Calculated properties

Within r²SCAN, against HSE06's band edges, a Si-on-P substitution (SiP) in Sn2Be2AsP3 [C2, #5] is found to have a defect's acceptor level, above the valence-band top of 0.22 eV and a defect's deepest level, from the nearer band edge of 0.22 eV.